Within GGA-PBEsol, a (10-10) slab of Co<sub>2</sub>CdF<sub>6</sub> (space group P-31m) (9.0-Å-thick slab) is found to have an electron affinity of 4.99 eV.